Hf2S3O [P21], -2.4% biaxial strain in the (001) plane by DFT (PBE) => directional harmonic mean hole mass ⟨1/mh*⟩⁻¹ 0.527 m_e, total energy per atom referenced to zero strain 12.01 meV atom⁻¹, average in-plane normal stress (+ tensile, − compressive) -4.190 GPa
ordered Mg₀.₂Zn₀.₈S [R3m, No. 160], under 8 GPa by DFT (LDA) => directional harmonic mean hole mass ⟨1/mh*⟩⁻¹ 0.439 m_e